Calculated properties

1. In4GaAs2Sb3 (Imm2): HISS calculated band gap E_g 0.37 eV
2. Hf2MnIr (P4/mmm): LDA calculated band gap E_g 0.00 eV
3. Ca2La2AlGaS8 (Pm): HSE06 calculated band gap E_g 2.48 eV
4. AuCNS (C2/c): HSEsol calculated band gap E_g 3.35 eV
5. PSc3Te (P21/m, monoclinic): HSE06 calculated band gap E_g 0.00 eV
6. Au2Cu3In (P-62m, hexagonal), (10-10) facet, 4.2 Å thick: optPBE-vdW calculated band gap E_g 0.00 eV
7. CaCoH6Li, film with its surfaces parallel to the (110) planes, around 9 angstroms thick, outermost hydrogen swapped out for chlorine: HSE06 calculated band gap E_g 0.00 eV
8. NTi4 (Cmmm, orthorhombic): HSE06 calculated band gap E_g 0.00 eV
9. InPd2Zn (Fm-3m, cubic), (110) facet, 4.4 Å thick: HSE06 calculated band gap E_g 0.00 eV
10. KTe (P63/mmc, hexagonal), (11-20) facet, 5.6 Å thick: HSE12 calculated band gap E_g 2.15 eV
11. NbRu3 (I4/mmm), (100) surface, 5.8 Å film: LDA calculated band gap E_g 0.00 eV; vs measured: bulk NbRu3 (phase not stated): band gap = 0 eV (a metal, no gap)
12. Cr2O3 (Immm, orthorhombic), (010) facet, 5.8 Å thick: HSE06 (remark: not the ground state) calculated band gap E_g 2.27 eV; vs measured: bulk Cr2O3 (eskolaite, R-3c): band gap = 3.5 eV
13. In2MgRh3 (Cmmm, orthorhombic), (010) facet, 6.7 Å thick: v2-sregTM calculated band gap E_g 0.00 eV
14. As2CaCu2 (P4/nmm, tetragonal), (100) facet, 8.2 Å thick: r2SCAN-L calculated band gap E_g 0.00 eV
15. Nb6WPd (I4/mmm), (100) surface, 4.6 Å film: HSE12 calculated band gap E_g 0.00 eV
16. Al8Ru (I4/mmm, tetragonal), (110) facet, 11.9 Å thick: HSE12s calculated band gap E_g 0.00 eV